First-principles data

When rhombohedral Zn2Pb3Te5 (#160) is calculated with r²SCAN+rVV10, the theoretical band gap Eg is 1.12 eV. When orthorhombic gallium(III) arsenate (#20) is calculated with HSE06, the theoretical band gap Eg is 5.32 eV. When tetragonal Ga2PtPdCa (#119) is calculated with SCAN, the theoretical band gap Eg is 0.00 eV. We ran HSE06 on hexagonal LaCa (#187) and found that its theoretical band gap Eg is 0.00 eV.